Simulation summary

[HSE06] CsTe2O6 in No. 227, r2SCAN-optimized geometry (remark: its Fermi surface is small, so slight doping could change this greatly): average Fermi velocity = 7.26 ×10⁵ m/s